Calculated properties

Q: What does vdW-DF-cx give for Ti2S3Se [Pm]?
A: The formation energy is -1.47 eV per atom.

Task: estimate the BEEF-vdW result for VPd5 intermetallic [Cmmm].
Answer: formation energy -0.18 eV per atom

Task: estimate the rVV10 result for In2S2Te [R3m].
Answer: formation energy -0.46 eV per atom

Q: What does PET-OMat-S (machine-learned potential) give for silver copper silicide (Ag4CuSi) [P4/mmm]?
A: The formation energy is 0.25 eV per atom.

Task: estimate the r2SCAN result for Sr2ScTaO6 [R-3].
Answer: formation energy -3.51 eV per atom

Task: estimate the HSE06 result for LuBrI2 [P21/m] (remark: doubtful: it includes the strain energy of another functional's geometry).
Answer: formation energy -1.73 eV per atom

Task: estimate the WC result for zirconium tantalum carbide (ZrTa3C4) [Pm-3m].
Answer: formation energy -0.76 eV per atom

Q: What does PBEsol give for Ge3SeTe2 [P3m1]?
A: The formation energy is -0.14 eV per atom.

Task: estimate the r2SCAN result for manganese osmium silicide (Mn2OsSi) [Pmmm] (remark: doubtful).
Answer: formation energy -0.23 eV per atom

Q: What does PBEsol give for Sr2Sn intermetallic [Fm-3m]?
A: The formation energy is -0.61 eV per atom.

In experiments on LaS2 (phase not stated), the formation enthalpy is -148.3 kcal/mol, or -2.144 eV/atom (298 K).
Q: What does r2SCAN give for lanthanum sulfide (LaS2) [C2/m]?
A: The formation energy is -2.13 eV per atom.

Task: estimate the PBEsol result for LaCN2F [Cmcm].
Answer: formation energy -1.73 eV per atom

Task: estimate the r2SCAN result for rhombohedral perovskite LaGaO3.
Answer: formation energy -2.97 eV per atom

Q: What does OFR2 give for tantalum zirconium nitride (TaZrN2) [Pmc21]?
A: The formation energy is -1.22 eV per atom.

Task: estimate the PET-MAD-S 1.6+D3(BJ) (machine-learned potential) result for Ba2HFCl2 [P-4m2].
Answer: formation energy -2.83 eV per atom

Q: What does r2SCAN give for MoNiAu2 intermetallic [P4mm]?
A: The formation energy is 0.09 eV per atom.